Simulation summary

- PbCd3Se2S2 in P1, Cm order with 54% unlike pairs: r2SCAN meta-GGA (remark: doubtful: it includes the strain energy of another functional's geometry) energy relative to the Cm order with 64% unlike pairs 18.70 meV/atom